1. Li2SnGeSe2S2 (space group Cm, monoclinic): PBEsol transverse speed of sound in a polycrystal 1.952 km/s, elastic Debye temperature 231.0 K
2. Mg2Ge2As3P (space group C2): MACE-MPA-0 (machine-learned potential) transverse speed of sound in a polycrystal 2.344 km/s, elastic Debye temperature 269.1 K
3. Mo2PtNi (space group Pmm2, orthorhombic): PBEsol transverse speed of sound in a polycrystal 3.089 km/s, elastic Debye temperature 427.4 K
4. Cs2SrSn2S4 (space group C2/m, monoclinic): PBEsol transverse speed of sound in a polycrystal 1.546 km/s, elastic Debye temperature 163.7 K
5. Si2S3O (space group C2, monoclinic): PBEsol transverse speed of sound in a polycrystal 3.203 km/s, elastic Debye temperature 386.1 K
6. Al2BP2As (space group P3m1, trigonal): LDA transverse speed of sound in a polycrystal 4.256 km/s, elastic Debye temperature 538.0 K
7. Sn4TeSeS6 (space group R3m): PET-OMAD-S (machine-learned potential) transverse speed of sound in a polycrystal 2.224 km/s, elastic Debye temperature 252.8 K
8. CuGaTeS (space group Cc, monoclinic): LDA transverse speed of sound in a polycrystal 2.462 km/s, elastic Debye temperature 293.4 K
9. Fr2CsI3Cl6 (space group C2/m): PET-MAD-S 1.6 (machine-learned potential) transverse speed of sound in a polycrystal 1.414 km/s, elastic Debye temperature 142.9 K
10. K3Hf2ZrTe6 (space group Cm, monoclinic): MACE-MPA-0 (machine-learned potential) transverse speed of sound in a polycrystal 1.696 km/s, elastic Debye temperature 177.2 K
11. ZnHgSn2As4 (space group I-4, tetragonal): LDA transverse speed of sound in a polycrystal 2.176 km/s, elastic Debye temperature 244.7 K
12. Ag4Cu4BiSb3 (space group P-43m, cubic): MACE-MPA-0 (machine-learned potential) transverse speed of sound in a polycrystal 1.455 km/s, elastic Debye temperature 178.5 K
13. Zr4As3PTe2Se2 (space group P1, triclinic): MACE-MPA-0 (machine-learned potential) transverse speed of sound in a polycrystal 2.623 km/s, elastic Debye temperature 310.0 K
14. Nb5VIn2 (space group I4/mmm, tetragonal): MACE-MPA-0 (machine-learned potential) transverse speed of sound in a polycrystal 2.366 km/s, elastic Debye temperature 298.4 K
15. Na3Ba2CaP2Bi (space group Amm2, orthorhombic): PBEsol transverse speed of sound in a polycrystal 2.360 km/s, elastic Debye temperature 255.7 K
16. LaInSe2 (space group Pmn2_1, orthorhombic): PBEsol transverse speed of sound in a polycrystal 2.184 km/s, elastic Debye temperature 244.8 K